Computed values

crystal  theory  result
Σ25 (430)[001] symmetric tilt grain boundary in CsCl-type RhAl  r²SCAN  min. Al-Al interatomic distance, d$_{min}$ 2.51 Å; minimum Al-Rh distance 2.44 Å; min. Rh-Rh interatomic distance, d$_{min}$ 2.67 Å
the (11-23) twin boundary in corundum Al2O3  r²SCAN  r$_{min}$(Al–Al) 2.46 Å; shortest Al-O distance 1.73 Å; r$_{min}$(O–O) 2.47 Å
Σ3 (55-4)/(-1-18)[1-10] asymmetric tilt grain boundary in fcc Al  r²SCAN  min. Al-Al interatomic distance, d$_{min}$ 2.70 Å
the Σ5 (001) twist grain boundary in CsCl-type NiAl  r²SCAN  min. Al-Al interatomic distance, d$_{min}$ 2.53 Å; minimum Al-Ni distance 2.36 Å; min. Ni-Ni interatomic distance, d$_{min}$ 2.47 Å